Computed values

formula & case & method & remark & effective correlation energy U (charge 0) [eV] \\
\hline
interstitial Cl atom in the vicinity of the a-Al$_{2}$O$_{3}$/a-InGaZnO$_{4}$ interface & a-InGaZnO$_{4}$, distance to interface 1 = 0.9 Å, q = +1: bonds to 1 Ga + 1 Zn, q = -1: bonds to 1 Ga + 1 Zn & DFT-r2SCAN & one site in one model; includes a wider rearrangement of the stack; involves a charge at which the stack's own anions bond to each other; the defect moves or rebonds away from this site; not converged with the cell's size; the same calculation in HSE06 missed its lab check & -0.74 \\